Formula & System & Method & Result \\
\hline
InGaSb2 & (11-20) film, about 9 Å thick & revTPSS & ionisation energy 4.77 eV \\
SiO2 & (0001) film, about 7 Å thick & HSE06@PBE & calculated electronic band gap 5.32 eV \\